rhombohedral ordered HfTa₂.₅Nb₀.₅C₃ (space group R3m, #160), far configuration by HSE06 (remark: doubtful: it includes the strain energy of another functional's geometry) → pair binding energy (negative = bound) -0.042 eV
V3Ru2 (space group P4/mmm), (110) surface, 4.2 Å film by vdW-DF3-opt1 → density of states N(E) averaged over approximately E_F ± 0.2 eV 1.395 states/eV per atom
monoclinic HfS₂Cl₂ (space group C2/m, #12) by LDA (remark: doubtful: it includes the strain energy of another functional's geometry) → formation enthalpy -1.60 eV per atom
t-LaNbO₄, Nb-site Al, sublattice concentration 1/8 by r2SCAN+D3(BJ)-ATM → net μ_spin per cell 2 μ_B, largest single-site spin moment (m_max) 0.372 μ_B
inverse Heusler Fe₂CoGe, Co-site Sc, sublattice concentration 1/8 by PBEsol → energy of substitution 0.47 eV
(100)-oriented monoclinic Ta₆Nb₅ surface (space group C2/m, #12), film 17.6 angstroms in thickness by SevenNet-0 (machine-learned potential) → surface energy per unit area 2.64 J/m^2
Sr2Ga3 (space group Cmcm), neutral Ga vacancy (site 2 of 3), 50-atom cell, Sr-rich by PBEsol → energy of formation 0.76 eV
Sc6Au5Ga (space group Cmmm), (010) surface, 21.4 Å film by r2SCAN → work function 3.78 eV
TaNb3As2P2 (space group C2), neutral As vacancy (site 1 of 2), 32-atom cell by rev-vdW-DF2 → density of states N(E) averaged over approximately E_F ± 0.4 eV 0.400 states/eV per atom
rhombohedral As₂Te₃, Te-site Pd (3-fold site), sublattice concentration 1/21 by SOGGA (remark: doubtful: it includes the strain energy of another functional's geometry) → energy of substitution 0.54 eV
orthorhombic V₂MoSi (space group Ama2, #40), neutral Mo-site vacancy, 32-site supercell by HSE06 → density of states N(E) averaged over approximately E_F ± 0.4 eV 0.448 states/eV per atom
(110)-oriented tetragonal Mg₃Sc₄Al surface (space group P4/mmm, #123), film 4.9 angstroms in thickness by PBEsol (remark: doubtful) → density of states N(E) averaged over approximately E_F ± 0.2 eV 1.454 states/eV per atom